Computed values

- tetragonal intermetallic Sc₁₆CrAl₄₇ in I4/mmm: DFT-r2SCAN shear modulus 80 GPa, Young's modulus 188 GPa
- Ti7TaC8 in Fm-3m: DFT-r2SCAN shear modulus 208 GPa, Young's modulus 498 GPa
- Co14Pd in P42/mnm: DFT-r2SCAN shear modulus 55 GPa, Young's modulus 151 GPa
- trigonal LaMnO₆Sb in P312: r²SCAN+U shear modulus 61 GPa, Young's modulus 161 GPa
- triclinic PbPt₂O₄ (lead platinum oxide) in P1̄: DFT-r2SCAN shear modulus 57 GPa, Young's modulus 146 GPa
- trigonal MgBe₂P₂ (magnesium beryllium phosphide) in P3̄m1: r²SCAN+rVV10 shear modulus 65 GPa, Young's modulus 159 GPa
- triclinic Li₁₁Nb₁₂O₃₆ (lithium niobium oxide) in P1: DFT-r2SCAN shear modulus 66 GPa, Young's modulus 164 GPa
- hexagonal intermetallic Hf₃Co₂Zn₃ in P6̄2m: DFT-r2SCAN shear modulus 44 GPa, Young's modulus 120 GPa
- rhombohedral KBiTe₂ (potassium bismuth telluride) in R3̄m: DFT-r2SCAN shear modulus 17 GPa, Young's modulus 42 GPa
- trigonal intermetallic Fe₇Co₂ in P3̄m1: DFT-r2SCAN shear modulus 99 GPa, Young's modulus 255 GPa
- rhombohedral intermetallic Ni₃Pt₄ in R3: DFT-r2SCAN shear modulus 69 GPa, Young's modulus 187 GPa
- chalcopyrite-type CuN₂P: DFT-r2SCAN shear modulus 108 GPa, Young's modulus 279 GPa
- orthorhombic B₄Ba₄CaO₂₈PdSi₈ in Fmm2: DFT-r2SCAN shear modulus 51 GPa, Young's modulus 130 GPa
- tetragonal LaRuGe (lanthanum ruthenium germanide) in P4/nmm: r²SCAN+rVV10 shear modulus 37 GPa, Young's modulus 96 GPa
- rhombohedral KInO₂ (potassium indium oxide) in R3̄m: DFT-r2SCAN shear modulus 55 GPa, Young's modulus 139 GPa
- orthorhombic intermetallic Sr₃CdIn₆Sn₄ in Immm: r²SCAN+rVV10 shear modulus 6.6 GPa, Young's modulus 18.9 GPa
- monoclinic intermetallic Gd₄Mg₃Rh₂ in P2/m: DFT-r2SCAN shear modulus 25 GPa, Young's modulus 64 GPa
- thortveitite-type calcium pyroarsenate: DFT-r2SCAN shear modulus 39 GPa, Young's modulus 102 GPa
- Cs2MnF4 in I4/mmm: r²SCAN+U shear modulus 16 GPa, Young's modulus 42 GPa
- NbRh7 in Fm-3m: DFT-r2SCAN shear modulus 154 GPa, Young's modulus 389 GPa
- monoclinic Sn₇W₈TcO₃₂ (tin tungsten technetium oxide) in C2: DFT-r2SCAN shear modulus 42 GPa, Young's modulus 104 GPa
- monoclinic SrErF₅ (strontium erbium fluoride) in P2₁/c: r²SCAN+rVV10 shear modulus 38 GPa, Young's modulus 99 GPa
- Sr4Ga3Si in Pmm2: DFT-r2SCAN shear modulus 22 GPa, Young's modulus 55 GPa
- hexagonal TiTaB₄ (titanium tantalum boride) in P6/mmm: DFT-r2SCAN shear modulus 251 GPa, Young's modulus 583 GPa
- monoclinic CoIn₃₁Sn₁₆Se₁₆ (cobalt indium tin selenide) in P2: r²SCAN+rVV10 shear modulus 17 GPa, Young's modulus 45 GPa
- zircon-type scandium vanadate in I4₁/amd: DFT-r2SCAN shear modulus 47 GPa, Young's modulus 129 GPa
- HfTi2N2 in R-3m: DFT-r2SCAN shear modulus 141 GPa, Young's modulus 349 GPa
- gittinsite (CaO₇Si₂Zr): r²SCAN+rVV10 shear modulus 66 GPa, Young's modulus 172 GPa
- hexagonal intermetallic CuZn₃ in P6₃/mmc: DFT-r2SCAN shear modulus 57 GPa, Young's modulus 148 GPa
- tetragonal NdMn₂Ge₂ (neodymium manganese germanide) in I4/mmm: DFT-r2SCAN shear modulus 56 GPa, Young's modulus 137 GPa
- tetragonal ZrNbSb (zirconium niobium antimonide) in I4/mmm: DFT-PBEsol shear modulus 42 GPa, Young's modulus 114 GPa
- monoclinic BS₃Tl₃ in P2₁/m: r²SCAN+rVV10 shear modulus 9 GPa, Young's modulus 23 GPa